Formula  System  Theory  Remark  Binding energy E_b of the nitrogen 1s level with respect to the vacuum level of the surface without adsorbates (calibrated to one measured line) [eV]
monoclinic HfO2(-111) hydroxylated to 2.3 bridged and 2.3 terminal OH groups/nm²  N atom (bonded to 2 H and N, and to Hf of the surface; donating an H bond to O) of intact adsorbed N2H4, adsorbed at an areal density of 0.76/nm²  PBEsol ΔSCF on r2SCAN+rVV10 geometries  its lab check passed, but had no case like this  405.60